{"formula": "dicobalt silicide", "sg": "Pnma", "case": "(010) facet, thickness t = 5.6 Å", "xc": "PBE", "γ_surf [J/m2]": 2.32}
{"formula": "GaBNSb", "sg": "P3m1", "case": "(11-20) facet, thickness t = 6.9 Å", "xc": "PET-MAD-S 1.6 (machine-learned potential)", "γ_surf [J/m2]": 0.18}
{"formula": "SnMg2S3", "sg": "P-3m1", "case": "(10-10) facet, thickness t = 16.4 Å", "xc": "optB86b-vdW", "remark": "doubtful: it includes the strain energy of another functional's geometry", "γ_surf [J/m2]": 0.93}
{"formula": "Cu2Ag", "sg": "P-3m1", "case": "(11-20) facet, thickness t = 6.7 Å", "xc": "PET-OMAD-S (machine-learned potential)", "γ_surf [J/m2]": 1.46}
{"formula": "indium nitride", "case": "(11-20) facet, thickness t = 7.1 Å", "xc": "PBEsol", "γ_surf [J/m2]": 1.44}
{"formula": "β-mercury sulfide", "sg": "F-43m", "case": "(110) facet, thickness t = 4.2 Å", "xc": "LAK", "remark": "doubtful: it includes the strain energy of another functional's geometry", "γ_surf [J/m2]": 0.21}
{"formula": "rubidium hexafluoroarsenate", "sg": "R-3", "case": "(11-20) facet, thickness t = 7.6 Å", "xc": "PBEsol", "γ_surf [J/m2]": 0.07}
{"formula": "InYN2", "sg": "P4/mmm", "case": "(110) facet, thickness t = 7.1 Å", "xc": "PBEsol", "γ_surf [J/m2]": 0.95}
{"formula": "Cd2BaSb2", "sg": "P-3m1", "case": "(10-11) facet, thickness t = 7.3 Å", "xc": "PBEsol", "γ_surf [J/m2]": 0.32}
{"formula": "SnHfO4", "sg": "Cmmm", "case": "(010) facet, thickness t = 13.6 Å", "xc": "MACE-MPA-0+D3(BJ) (machine-learned potential)", "γ_surf [J/m2]": 1.34}
{"formula": "chalcopyrite magnesium silicon nitride", "case": "(110) facet, thickness t = 9.8 Å", "xc": "r2SCAN", "remark": "doubtful: it includes the strain energy of another functional's geometry", "γ_surf [J/m2]": 2.28}
{"formula": "Al3PAs2", "sg": "P3m1", "case": "(11-20) facet, thickness t = 7.9 Å", "xc": "r2SCAN+D3(BJ)", "remark": "doubtful: it includes the strain energy of another functional's geometry", "γ_surf [J/m2]": 1.04}
{"formula": "NiCoSi2", "sg": "Pmc21", "case": "(010) facet, thickness t = 17.5 Å", "xc": "MACE-MPA-0 (machine-learned potential)", "γ_surf [J/m2]": 2.96}
{"formula": "copper(I) sulfide", "sg": "P43212", "case": "(001) facet, thickness t = 10.4 Å", "xc": "PBEsol+D3(BJ)", "remark": "doubtful: it includes the strain energy of another functional's geometry", "γ_surf [J/m2]": 1.14}
{"formula": "tetragonal zirconia", "case": "(100) facet, thickness t = 3.6 Å", "xc": "WC", "remark": "doubtful: it includes the strain energy of another functional's geometry", "γ_surf [J/m2]": 0.99, "experiment": "ZrO2 (tetragonal, P42/nmc): mean surface energy 0.9 J/m² (powder, nanostructure, surface enthalpy, nanocrystalline, area from XRD crystallite size, oxide melt solution calorimetry)"}
{"formula": "MgFe2O3", "sg": "I4/mmm", "case": "(001) surface, 12.9 Å film", "xc": "PBEsol", "γ_surf [J/m2]": 1.03}
{"formula": "AlInCu2O4", "sg": "P-3m1", "case": "(10-10) facet, thickness t = 13.3 Å", "xc": "MACE-MPA-0+D3(BJ) (machine-learned potential)", "γ_surf [J/m2]": 0.70}
{"formula": "VTa4C5", "sg": "Immm", "case": "(010) facet, thickness t = 8.8 Å", "xc": "PBE", "remark": "doubtful: it includes the strain energy of another functional's geometry", "γ_surf [J/m2]": 1.53}
{"formula": "rhodium", "case": "(001) facet, thickness t = 15.2 Å", "xc": "PBEsol", "γ_surf [J/m2]": 2.76}
{"formula": "PdPtSi2", "sg": "P21/m", "case": "(010) facet, thickness t = 7.1 Å", "xc": "PET-OMat-S (machine-learned potential)", "γ_surf [J/m2]": 1.31}
{"formula": "ordered Hf0.5Zr0.5O2", "sg": "P21/m", "case": "(010) facet, thickness t = 3.6 Å", "xc": "PBE", "remark": "doubtful: it includes the strain energy of another functional's geometry", "γ_surf [J/m2]": 0.86}
{"formula": "indium monoselenide", "sg": "Pnnm", "case": "(010) facet, thickness t = 22.1 Å", "xc": "PBEsol", "γ_surf [J/m2]": 0.58}
{"formula": "alpha-iron", "case": "(110) facet, thickness t = 17.7 Å", "xc": "MEAM (force field)", "γ_surf [J/m2]": 2.35, "experiment": "Fe (Im-3m): mean surface energy 1.95 J/m² (in ultra high vacuum or helium)"}
{"formula": "lautite (CuAsS)", "sg": "Pnma", "case": "(100) facet, thickness t = 22.9 Å", "xc": "PET-OMAD-S (machine-learned potential)", "γ_surf [J/m2]": 0.43}